We ran r²SCAN ΔSCF on r²SCAN+rVV10 geometries on a C atom (in CH3; bonded to 3 H, and to Si of the surface) of reacted AlMe2Cl (split into CH3AlCl (on O) and CH3 (on Si)) on dried a-SiO2 with strained, exposed Si atoms and 1.4 free OH groups per nm² (surface coverage 0.69 nm⁻²) (remark: not checked against measurements; one small patch, and a learned potential made the glass; the surface is metastable, as it has a lower form; other products may be lower) and found that its C 1s XPS chemical shift vs. gas-phase Al(CH3)2Cl (its C bonded to 3 H and Al) is 0.61 eV, its initial-state part of the C 1s shift (relative to C bonded to 3 H and Al in gaseous AlMe2Cl) is 1.21 eV and its final-state (screening) part of the C 1s shift (relative to C bonded to 3 H and Al in gaseous AlMe2Cl) is -0.60 eV.